{"compound": "OH-covered m-HfO₂(1̄11) (terminal hydroxyls: 2.3 nm⁻², bridging hydroxyls: 2.3 nm⁻²)", "system": "reaction O-[C3H9Si]* + Ru(EtCp)2 → O-Ru(EtCp)* + [C3H9Si]EtCp (Ru(EtCp)2 = bis(ethylcyclopentadienyl)ruthenium) at a full inhibitor layer of (dimethylamino)trimethylsilane (bound by SiMe3(NMe2) + H* → SiC3H9* + C2H7N; 3.1 per nm²), less one molecule per cell,, surface cell area 1.31 nm², p = 10 Pa", "method": "transition-state theory on optB88-vdW//r²SCAN+rVV10", "remark": "not checked against measurements; from a constrained structure, not a true saddle; the reference layer relaxed to a lower form; with estimated vibrations", "log10 of the surface reaction rate constant relative to the adsorbed state, k in s⁻¹, T = 250 °C": -28.1}